DFT results

r2SCAN+rVV10, for the best-conducting or the mean polarisation predicts that NaCl-type SeY has an E$_{pl}$ of the lowest plasmon mode (best-conducting or average polarization) of 2.80 eV. r2SCAN, for the best-conducting or the mean polarisation predicts that Ba3Ge5 (Cmcm) (remark: above a zero of ε1 at 0.48 eV that is too damped to count) has an E$_{pl}$ of the lowest plasmon mode (best-conducting or average polarization) of 11.62 eV. r2SCAN, for the best-conducting or the mean polarisation gives MoFeP2 (P63/mmc) an E$_{pl}$ of the lowest plasmon mode (best-conducting or average polarization) of 22.76 eV. PBEsol, for the best-conducting or the mean polarisation gives AsPdS (Pca2$_{1}$) (wavelength: 633, thickness: 10) an E$_{pl}$ of the lowest plasmon mode (best-conducting or average polarization) of 20.08 eV. r2SCAN+rVV10, for the best-conducting or the mean polarisation predicts that BaBiPt (P6$_{3}$/mmc) (remark: above a zero of ε1 at 0.93 eV that is too damped to count) has an E$_{pl}$ of the lowest plasmon mode (best-conducting or average polarization) of 2.73 eV. r2SCAN, for the best-conducting or the mean polarisation gives AgNb$_{3}$S$_{6}$ (P$\bar{6}$2m) an E$_{pl}$ of the lowest plasmon mode (best-conducting or average polarization) of 0.91 eV. r2SCAN+rVV10, for the best-conducting or the mean polarisation predicts that HfMoTe (P4/nmm) has an E$_{pl}$ of the lowest plasmon mode (best-conducting or average polarization) of 19.88 eV. r2SCAN+rVV10, for the best-conducting or the mean polarisation gives BaMg$_{4}$Si$_{2}$ (Cmmm) (remark: above a zero of ε1 at 1.63 eV that is too damped to count) an E$_{pl}$ of the lowest plasmon mode (best-conducting or average polarization) of 11.93 eV. PBEsol, for the best-conducting or the mean polarisation predicts that Li3Cu2P2 (P-4m2) (wavelength: 633, thickness: 10) has an E$_{pl}$ of the lowest plasmon mode (best-conducting or average polarization) of 1.73 eV. r2SCAN, for the best-conducting or the mean polarisation gives MgPt$_{2}$Zr (Fm$\bar{3}$m) (remark: above a zero of ε1 at 2.25 eV that is too damped to count) an E$_{pl}$ of the lowest plasmon mode (best-conducting or average polarization) of 12.23 eV. PBEsol, for the best-conducting or the mean polarisation gives AsK$_{3}$Rh (P4/nmm) (wavelength: 633, thickness: 10) an E$_{pl}$ of the lowest plasmon mode (best-conducting or average polarization) of 4.85 eV. r2SCAN, for the best-conducting or the mean polarisation gives Nb8C7 (P4332) (remark: above a zero of ε1 at 3.20 eV that is too damped to count) an E$_{pl}$ of the lowest plasmon mode (best-conducting or average polarization) of 23.08 eV.